Simulation summary

harmonic transition-state theory on rev-vdW-DF2 gives the reaction Ru(hfac)2(CO)2* → Ru(CF3C(O)CC(CF3)O)(hfac)(CO)2* + H* on Ru(0001) precovered with 5.0 O per nm² (1.59 nm² cell, hfac: hexafluoroacetylacetonate) (remark: this method missed its lab check on clean surfaces' barriers; the barrier may be too high, as the path starts above the reactants' lowest state; any barrier to entering the layer is left out; may be too fast, as any rise to the separated fragments isn't counted) a log10 of the reactive uptake coefficient at 300 °C, excluding site blocking by the layer of -0.1.